DFT results

LaAgCdAs$_2$ in P3m1; PBEsol; K$_0$: 74 GPa
RbGaTe$_2$ in I4/mcm; PBEsol; K$_0$: 19 GPa
CaZnSi in Imma; PBEsol; K$_0$: 69 GPa
La5SbP4 in Immm; MACE-MPA-0 (machine-learned potential); K$_0$: 64 GPa
Mg$_2$Cd$_2$S$_3$Te in Cmmm; PET-OMat-S (machine-learned potential); K$_0$: 67 GPa
GaBr$_2$I in P$\bar{1}$; PET-MAD-S 1.6+D3(BJ) (machine-learned potential); K$_0$: 9 GPa
AgAuAl$_2$O$_4$ in P$\bar{6}$m2; PBEsol; K$_0$: 182 GPa
ZrScRu$_2$Co$_4$C$_2$ in I4/mmm; MACE-MPA-0 (machine-learned potential); K$_0$: 182 GPa
CsYLuF7 in Amm2; PBEsol; K$_0$: 66 GPa
MnSbO$_2$I in P2$_1$/m; PBEsol (remark: not the ground state); K$_0$: 41 GPa
Ta8ZrNb3 in C2/m; PBEsol; K$_0$: 186 GPa
SrGeS$_2$ in Pm; PBEsol; K$_0$: 49 GPa